InAl5N2As4 (space group P3m1, no. 156) by WC => density of states within about 0.4 eV of the Fermi energy 0.114 states/eV per atom